Calculated properties

GLLB-SC run on SnGe3S4 (space group Pm, No. 6) (remark: doubtful) finished: electron effective mass m* = 0.27 m_e
WC run on PbMgSeTe (space group P3m1, No. 156) finished: electron effective mass m* = 0.40 m_e
PW91 run on BiSb3Zr4O14 (space group R-3m) finished: electron effective mass m* = 0.55 m_e
DFT-PBE run on LiGaO2 (space group P4/mmm, No. 123) finished: electron effective mass m* = 0.15 m_e
revTPSS run on LaLuAl2O6 (space group P-3m1) finished: electron effective mass m* = 0.38 m_e
DFT-r2SCAN run on Cu2In2S3Se (space group C2, No. 5) (remark: doubtful: the gap is so narrow that the bands may be inverted) finished: electron effective mass m* = 0.06 m_e
vdW-DF-cx run on Ba2SrTi3O9 (space group Pm, No. 6) finished: electron effective mass m* = 0.66 m_e
DFT-r2SCAN run on YScAlN3 (space group P3m1, No. 156) finished: electron effective mass m* = 0.32 m_e
r2SCAN+D3(BJ) run on Al8Te4Se3S (space group P3m1, No. 156), (0001) biaxial strain, ε_∥ = -3.6%, ε_⊥ = 0 (remark: doubtful) finished: electron effective mass m* = 0.61 m_e
optB88-vdW run on HfZrO4 (space group I41/a, No. 88), +1% strain applied along the [001] axis finished: electron effective mass m* = 0.88 m_e
DFT-r2SCAN run on Ba3Ti2SnO9 (space group Cmmm, No. 65), (001) biaxial strain, ε = -3% (remark: doubtful) finished: electron effective mass m* = 1.71 m_e
GLLB-SC run on Zn8S2Se3Te3 (space group Pm), -1.5% biaxial strain in the (001) plane finished: electron effective mass m* = 0.13 m_e
DFT-PBEsol run on LaScO3 (space group R-3c, No. 167) finished: electron effective mass m* = 1.06 m_e
DFT (LDA) run on SnGeSeTe (space group Pmn21, No. 31) (remark: doubtful: the gap is so narrow that the bands may be inverted) finished: electron effective mass m* = 0.23 m_e
r2SCAN+D3(BJ)-ATM run on Sc2TaNbO8 (space group I-4, No. 82), (001) biaxial strain, ε = -3% finished: electron effective mass m* = 3.11 m_e
DFT-PBE run on LaBi2ScO6 (space group R3, No. 146) finished: electron effective mass m* = 0.97 m_e